| Formula | Space group | Method | Remark | Formation energy [eV atom⁻¹] | experiment |
|---|---|---|---|---|---|
| SrZrO3 | P4/mbm | r2SCAN+rVV10 | doubtful: it includes the strain energy of another functional's geometry | -3.7 | SrZrO3 (Pnma): formation enthalpy -1778.2 kJ/mol, or -3.686 eV/atom (298 K) |
| HfW₂Ti₅C₈ | No. 12 | PET-OMat-S (machine-learned potential) | - | -0.7 | - |